Q: What does r²SCAN give for cubic YbAs (space group Fm-3m)?
A: The Im ε_inter at ħω = 0.5 eV is 32, the Im ε_inter at ħω = 0.75 eV is 23, the Im ε_inter at ħω = 1 eV is 15, the Im ε_inter at ħω = 1.25 eV is 8.3, the Im ε_inter at ħω = 1.5 eV is 6.3 and the Im ε_inter at ħω = 2 eV is 5.4.

Q: What does r²SCAN give for tetragonal Ti2Ni2Ir2GaAl (space group P-4m2)?
A: The N(EF) with SOC is 0.33 per eV per atom.